Calculated properties

When the aqueous cleavage of the In-O bond of InCl2(H2O)-OIn(OH)2(H2O) (a cluster model of In2O3) by H2O2 (keeping its O-O bond) (3 further explicit waters, etchant at 1 mol/L, a path on which the metal first binds the new group) is calculated with LC-ωPBE-D3(BJ)/SMD//B3LYP-D4 (remark: this method missed its lab check; in ωB97M-V/SMD it lies below a neighboring minimum, so is no barrier from that side; includes the metal's uptake of water; the metal may hold too few waters; forms with a further bridge, which can be much lower, were left out), the TS2 free energy referenced to the free reactants (H-transfer step, T = 25 °C) is -41.4 kJ/mol.
When the ligand exchange [Pt(OH)₄(H₂O)₂] + C₃H₄O₄ → [Pt(C₃H₂O₄)(OH)₂(H₂O)₂] + 2 H₂O in water (ligand, in any protonation state: malonate) is calculated with ωB97M-V/SMD//B3LYP-D4 with no outer waters (remark: not checked against measurements, and ωB97M-V/SMD's mean absolute error on binding constants is 9.3 log units), the log K at 25 °C is 9.4 and the standard Gibbs free energy change for the reaction at 25 °C is -53.6 kJ/mol.
When a loss peak (mostly the antisymmetric C-H stretch of CH3 bonded to Si) in the infrared difference spectrum (after less before, reacting groups only, field normal to the surface, 20 cm-1 line width) of the step O-SiMe3* + AlCl3 → O-AlCl2* + SiMe3Cl (earlier: SiMe3(NMe2) binds at O-H and loses NMe2 as HNMe2) on α-cristobalite SiO₂(101) surface with 4.9 single silanol groups per nm² (in-plane cell area of 1.6 nm²) is calculated with r2SCAN+rVV10 (remark: such values missed their lab check in r2SCAN+rVV10; the product may have lower forms), the harmonic vibrational wavenumber ν̃ is 3097 cm^-1.
We ran ωB97M-V/SMD//B3LYP-D4 on Si–Ge bond cleavage in SiH(GeH₃)(OH)-GeH₃ (SiGe cluster model) by HF₂⁻ and NH₄⁺ in aqueous solution (1 M pre-complexed etchant, +3 explicit H2O, associative route) (remark: this method missed its lab check; ωB97M-V's barriers for Ge and SiGe are far above those from measured etch rates) and found that its ΔG‡(25 °C, largest rise from reactants or any earlier minimum) is 56.7 kJ/mol and its log10 of the reaction rate per bond in 1/s from the Eyring equation at 25 °C with the preassociated etchant complex at 1 M is 2.9.
We ran PBEsol with a finer k-mesh on r2SCAN+rVV10 geometries on a shorted capacitor of wurtzite Al0.75Y0.25N (0001) between Hf(0001) electrodes (8 cation planes thick, ordered alloy with zigzag chains of the rarer cation, hcp Hf strained to fit the film, single domain) (remark: the same calculation in HSE06 missed its lab check; the electrode is strained by up to 5.0%; an interface reacted; a band edge may be pinned at the Fermi level) and found that its EC − EF at the interface that the polarisation points away from is 0.14 eV, its electron barrier height for polarization directed toward the interface is 0.71 eV, its p-type SBH (polarization away from the interface) is 2.59 eV and its hole Schottky barrier height with polarization pointing toward the interface is 2.02 eV.
When an O atom (bonded to H and O, and to Zn of the surface; donating an H bond to O; one of 2 alike) of intact adsorbed H2O2 on hydroxylated wurtzite ZnO(0001), with 5.6 bridging OH per nm² (coverage 0.92 per nm²) is calculated with r2SCAN ΔSCF on r2SCAN+rVV10 geometries (remark: not checked against measurements; the slab has an unscreened polarization field; at best metastable, as a reacted form is lower; a bond of the surface opens; less sure, as electrons probably drifted into a level that the hole pulls down), the shift in oxygen 1s binding energy from that of oxygen bonded to hydrogen and oxygen in H₂O₂ vapor is -5.07 eV and the ΔE_final O 1s vs. O bonded to H and O in H₂O₂ vapour is -2.97 eV.
When the etch step Cl2(g) → Cl (held as an anion, near the surface but with no covalent bond to it) + Cl (on the site's neighbour Si and the site's own Si), with the surface's Si-Si (the named bond) parted (the first reaction of Cl2 near the Si-Si back bond of (*Ge)(*Si)SiCl2; once the site has reacted with 1 Cl2; Ge in place of one of the site's Si neighbours) on dimerized Si(100)-(2×1) with one terminal Si-Cl bond per dimer atom (simulation cell of 1.18 nm²) is calculated with r2SCAN+rVV10 (remark: includes the strain of a crowded layer; so low a frequency is only rough), the TS imaginary frequency (lower bound) is 110 cm^-1.
We ran r²SCAN on an ordered alloy with C on 1 of 8 In sites in InP (F-43m) (neutral In7CP8 cell of symmetry R3m, in tension along [111], other stresses relaxed) (remark: the cell distorts with no load, and only one orientation of that was followed) and found that its true stress σ at a tensile strain of 1% is 0.82 GPa, its true stress σ at a tensile strain of 2.5% is 2.10 GPa, its true stress σ at a tensile strain of 5% is 4.21 GPa, its true stress σ at a tensile strain of 7.5% is 6.12 GPa, its true stress σ at a tensile strain of 10% is 7.75 GPa and its true stress σ at a tensile strain of 12.5% is 9.04 GPa.
We ran r2SCAN-D4//ωB97X-D3(BJ) on the gas-phase ligand exchange SiH₂Cl₂ + Si(CH₃)₃(N(CH₃)₂) → SiHCl₂N(CH₃)₂ + SiH(CH₃)₃ (remark: not checked against measurements) and found that its 298 K reaction enthalpy is -21.5 kJ/mol.
When an O vacancy with added 2 H near the interface of HfO2 on GaN(0001) (0.8 Å into the amorphous HfO2 from interface 1, the Ga face, (0001), of GaN against HfO2) is calculated with HISS (remark: one site in one model; includes a wider rearrangement of the stack; the same calculation in HSE06 missed its lab check), the thermodynamic charge-state transition energy (+2/0) from the valence band top of GaN is 2.96 eV.
We ran r2SCAN with HSE06 band edges on an Er atom occupying an Al lattice site in AlInP₂ (P-4m2, No. 115) (growth conditions chosen to minimise the dopant's formation energy, chemical potentials of -3.66 eV (Er) and -1.49 eV (Al) referenced to the elements) (remark: the guest's 4f shell is frozen; not checked against measurements) and found that its defect formation energy at the valence band maximum (q = 0) is 1.67 eV and its formation energy with the Fermi level at midgap is 1.67 eV.
When an O atom (bonded to 2 In and 1 Zn; 3.46 Å from the defect) at interstitial H (charge -1; as a hydroxyl; nearest metals Zn at 2.5 Å, Zn at 2.5 Å, Zn at 2.5 Å, Zn at 2.6 Å and Zn at 3.1 Å) in amorphous In-Zn mixed oxide with a molar In-to-Zn ratio of 1:5 is calculated with r²SCAN (remark: such values missed their lab check; a learned potential made the glass; it may ionize in a larger cell; metals trap two of the electrons, and in HSE06 such forms are almost never as stable as charge +1), the NQCC C_Q for ¹⁷O is 4.24 MHz and the asymmetry ηQ of the quadrupole coupling tensor is 0.80.
We ran r2SCAN with HSE06 band edges on a Ce atom occupying a Mg lattice site in ZnMgO₂ (Pmc2₁, No. 26) (ordered compound, μi set to the pure elements) (remark: an unsure finite-size correction; not checked against measurements) and found that its formation energy with the Fermi level at midgap is -1.80 eV and its preferred defect charge q with the electron chemical potential at mid-gap is 2 e.
When a bilayer of H-MoSeTe (Se-Mo-Te from the bottom) in AbA BaB stacking (registry given bottom first, anions in caps) is calculated with rev-vdW-DF2 (remark: not checked against measurements), the vacuum-aligned VBM (upper-side vacuum) is -4.441 eV and the CBM energy referenced to the top-surface vacuum level is -3.665 eV.
We ran HSE06 on a Cr atom occupying a B lattice site in cubic boron nitride (charge 0, spin 3/2, about C2v symmetry, nucleus: B with 4 N at 1.53 to 1.58 Å, 2.66 Å from the atom with the most spin, mean of 4 alike) (remark: in a test radical the isotropic part was over 25% off the all-electron value) and found that its isotropic ¹¹B hyperfine coupling constant is 6.26 MHz and its b(¹¹B) (A∥ = a + 2b) is 1.30 MHz.
When a pair made of a N atom occupying an O lattice site and a Ti atom occupying a Mg lattice site in magnesium oxide (charge -1, spin 1, about C2 symmetry, nucleus: O with 5 Mg at 2.02 to 2.14 Å and 1 Ti at 2.20 Å, 2.2 Å from the atom with the most spin, mean of 2 alike) is calculated with HSE06, the isotropic hyperfine parameter a for ¹⁷O is 0.80 MHz, the A_dip(¹⁷O) (A∥ = A_iso + 2A_dip) is 1.36 MHz, the nuclear quadrupole coupling constant of ¹⁷O is 0.18 MHz, the asymmetry of the EFG tensor is 0.81, the Voronoi atomic spin population ρ is 0.048 electrons and the local p-channel spin population (PAW-sphere projection) is 0.011 electrons.
When a Zn atom (bonded to 5 O; to 4 O without the defect; 3.29 Å from the defect) at an O vacancy holding two H (charge 0; as two H on metals; the missing O was bonded to 2 Ga and 2 Zn; nearest metals Ga at 2.2 Å, Ga at 2.4 Å, Zn at 2.5 Å, Zn at 2.6 Å and Ga at 3.6 Å) in amorphous Ga-Zn oxide (Ga:Zn = 2:1) is calculated with HSE06 on r2SCAN geometries (remark: such values missed their lab check; a learned potential made the glass), the ⁶⁷Zn quadrupolar coupling constant C_Q is -20.0 MHz.
When an O atom (bonded to 2 In and 1 Ga at 1.85 to 2.14 Å) in amorphous 2:3:1 indium-gallium-zinc oxide (defect-free, melt-quenched sample 4) is calculated with r2SCAN with semicore states (remark: such values missed their lab check; a learned potential made the glass), the NQCC C_Q for ¹⁷O is 4.71 MHz.
When the reaction Si-CH3 + CH3OH → Si-OCH3 + CH4 of one molecule with one Si-CH3 bond in porous organosilicate glass (SiCOH) with a CH3:Si ratio of 2:3 (Si₂₇C₁₈O₄₅H₅₄ model) (for one representative 1.84 Å Si–C bond, attacked Si coordinated by 3 O and 1 C, leaving C by 3 H and 1 Si, at 111°, 111° and 111° to the breaking bond) is calculated with r2SCAN on r2SCAN+rVV10 geometries (remark: not checked against measurements; the glass is a bond-switching model), the pre-reactive complex energy relative to the separated reactants (free molecule and empty glass) is -0.24 eV.
When the reaction Zr(SCH3)* + CH3SH(g) → Zr(SCH3)2* + H* (on O) at a top Zr atom (originally bonded to 6 O) on unmodified (-111) face of monoclinic-phase ZrO₂ (surface area of 1.33 nm² per cell) is calculated with HSE06-D3(BJ)//r2SCAN+rVV10 (remark: not checked against measurements; a state may be metastable), the reaction energy ΔE for taking up the ligand is -1.49 eV.
We ran HSE06 on O_i near the interfaces of HfO₂ with a SiO₂ interlayer on Si(001) (0.1 Å into the amorphous SiO2 from interface 2, the first interface of SiO2 with HfO2, bonded to 1 Hf + 1 O + 1 Si at charge 0, bonded to 1 Hf + 1 Si at charge -2, Fermi level at the VBM of Si, against O2 molecules) (remark: one site in one model; the defect moves or rebonds away from this site; its depth differs with its charge; not checked against measurements) and found that its formation energy of the defect with charge q = -2 is -1.91 eV.
When a Zr atom occupying a Ta lattice site in ditantalum nitride (P-31m, No. 162) (Δμi ≤ 0 and vacancy E_f ≥ 0 as the only bounds on the rich limits, no limits from other compounds) is calculated with optB86b-vdW on r2SCAN geometries (remark: not checked against measurements), the Zr impurity formation energy in the Ta-rich limit, referenced to bulk Zr is -0.63 eV and the Zr impurity formation energy in the N-rich limit, referenced to bulk Zr is -2.17 eV.
We ran PBEsol on an isolated Hf adatom at the A-type step (square microfacet) of Ru(0001) (remark: the same calculation in r2SCAN+rVV10 missed its lab check on barriers) and found that its terrace hopping barrier, upper terrace is 0.322 eV, its step-edge diffusion barrier (hopping along the step's foot) is 0.633 eV, its barrier for adatom descent by rolling over the step edge, from the upper-edge site is 0.833 eV, its ΔEES for the hopping mechanism, ETS(descent) − ETS(terrace) is 0.922 eV, its Ea for step descent by exchange (initial state at the upper step edge) is 0.462 eV and its step-edge (Ehrlich–Schwoebel) barrier for interlayer exchange, descent saddle minus terrace saddle is 0.552 eV.
We ran PBEsol on r2SCAN geometries on Sbᵢ diffusion in nickel monosilicide (Pnma, No. 62) (lattice parameters b < a < c) (remark: not checked against measurements) and found that its activation energy for migration in the [010] direction is 1.77 eV, its barrier to long-range 3D migration is 2.42 eV and its solution energy at the highest saddle point, relative to bulk Sb is 6.35 eV.
We ran r2SCAN ΔSCF on r2SCAN+rVV10 geometries on a C atom (bonded to 3 C, and to O of the surface) of intact adsorbed (1,3-cyclohexadiene)(methylcyclopentadienyl)iridium on 0.25 ML O(fcc)/Ir(111)-(2×2) (surface coverage 0.98 nm⁻²) (remark: not checked against measurements; partly dissociated, with a bond stretched by over 18%; a bond of the surface opens) and found that its core-level C 1s binding-energy shift (relative to C bonded to 3 C and Ir in gaseous Ir(MeCp)(chd), after adding the adsorbate-free surface's work function) is 0.66 eV, its initial-state part of the C 1s shift (relative to C bonded to 3 C and Ir in gaseous Ir(MeCp)(chd), after adding the adsorbate-free surface's work function) is 2.41 eV and its final-state (screening) part of the C 1s shift (relative to C bonded to 3 C and Ir in gaseous Ir(MeCp)(chd), after adding the adsorbate-free surface's work function) is -1.75 eV.
We ran r2SCAN ΔSCF on r2SCAN+rVV10 geometries on a C atom (bonded to O and 2 Co; one of 2 alike) of intact adsorbed Co2(CO)8 on pristine Cu(111) (surface coverage 1.14 nm⁻²) (remark: not checked against measurements; at best metastable, as a reacted form is lower) and found that its EB(C 1s) + φ(adsorbate-free surface) − EB(C 1s of gaseous Co₂(CO)₈, site bonded to O and 2 Co) is -2.53 eV, its initial-state part of the C 1s shift (relative to C bonded to O and 2 Co in gaseous Co2(CO)8, after adding the adsorbate-free surface's work function) is -0.04 eV and its final-state (screening) part of the C 1s shift (relative to C bonded to O and 2 Co in gaseous Co2(CO)8, after adding the adsorbate-free surface's work function) is -2.49 eV.
When a surface C atom (bonded to 3 C, and to O of the adsorbate; 0.1 Å above the adsorbate-free surface's top heavy atom) beside reacted EtOH (split into C2H5O (on C) and H (on C)) on bare diamond(100), with symmetric dimers (2×1) (coverage 0.99 per nm²) is calculated with r2SCAN ΔSCF on r2SCAN+rVV10 geometries (remark: other products may be lower), the C 1s binding energy (referenced to the vacuum level of the adsorbate-free surface, calibrated to one measured line) is 291.94 eV, the C 1s binding energy shift relative to the substrate peak is 0.99 eV, the initial-state contribution to the C 1s core-level shift relative to the substrate peak is 0.87 eV and the final-state (screening) contribution to the C 1s binding energy shift from the substrate line is 0.12 eV.
When a pair made of a B atom occupying a Ga lattice site and a Sn atom occupying a Ga lattice site in gallium arsenide (charge +1, atom: As with 1 B at 2.17 Å, 2 Ga at 2.51 Å and 1 Sn at 2.63 Å, 2.2 Å from the defect) is calculated with r²SCAN, the ground-state Bader charge of As is -0.53 e and the Bader charge difference Δq of As (defective minus pristine crystal) is 0.14 e.
We ran HSE06 on r2SCAN geometries on an O atom (bonded to 2 In and 2 Ga; 3.05 Å from the defect) at interstitial H (charge -1; as H on metal; nearest metals Ga at 1.8 Å, In at 2.1 Å, In at 2.3 Å, In at 3.0 Å and Ga at 3.3 Å) in amorphous In-Ga oxide (In:Ga = 1:1) (remark: such values missed their lab check; a learned potential made the glass; usually not the lowest form at this charge) and found that its NQCC C_Q for ¹⁷O is -2.78 MHz.
When the reaction Sn(SCH3)* + F* + CH3SH(g) → Sn(SCH3)2* + HF(g) at a top Sn atom (originally bonded to 6 F) on SnF₄ surface with (001) orientation (surface area of 1.65 nm² per cell) is calculated with RPBE//r2SCAN+rVV10 (remark: not checked against measurements; a state may be metastable), the reaction energy ΔE for taking up the ligand is 0.65 eV.
We ran r2SCAN+rVV10 on a wurtzite Ga₀.₆₇Sc₀.₃₃N(0001) film sandwiched between Zr-terminated ZrN(111) electrodes under short-circuit conditions (8 cation planes thick, ordered alloy with zigzag chains of the rarer cation, rock-salt ZrN strained to fit the film, single domain, at the interface that the polarization points toward) (remark: not checked against measurements; an interface reacted) and found that its N(film)–Zr(electrode) contacts per unit interface area is 31.7 per nm², its shortest contact distance between film N and electrode Zr atoms is 2.15 Å, its average contact length d_avg from nitrogen in the film to zirconium in the electrode is 2.16 Å, its Ga(film)–Zr(electrode) contacts per unit interface area is 14.1 per nm², its shortest contact distance between film Ga and electrode Zr atoms is 3.29 Å and its average contact length d_avg from gallium in the film to zirconium in the electrode is 3.44 Å.
When Si-O bond cleavage in the Si(OH)₃-OC₂H₅ cluster model of deposited SiO₂ by the OH⁻ anion in aqueous solution (plus 3 explicit H2O, etchant conc. 1 M, proceeding associatively) is calculated with PBE0-D3(BJ)/SMD//B3LYP-D4 (remark: this method missed its lab check), the ΔG‡(25 °C, largest rise from reactants or any earlier minimum) is 52.9 kJ/mol and the decadic logarithm of the Eyring–Polanyi rate per bond in s⁻¹ at 25 °C with etchant at 1 mol dm⁻³ is 3.5.